DFT results

## monoclinic HfO2 (space group P21/c), Ti on Hf's site next to Zr on Hf's site, charge -1, spin 1/2, about C1 symmetry, nucleus: Hf with 7 O at 2.07 to 2.26 Å, 3.41 Å from the atom with the most spin
DD-PBE0 on HSE06 geometries results
remark: hardly checked against measurements for such a metal; the isotropic part lacks core polarization
Hf-177 isotropic HFCC: 5.17 MHz
dipolar ¹⁷⁷Hf hyperfine coupling constant T (A∥ = a_iso + 2T): -0.14 MHz